Computed values

| Crystal | Case | Functional | Remark | Adsorption energy (negative if bound) [eV] |
|---|---|---|---|---|
| β-Si$_{3}$N$_{4}$(0001) surface bearing 6.0 NH$_{2}$ and 6.0 NH per nm², with adsorbed CO$_{2}$ | 0.67 intact molecules per nm² | rev-vdW-DF2//r2SCAN+rVV10 | not checked against measurements | -0.21 |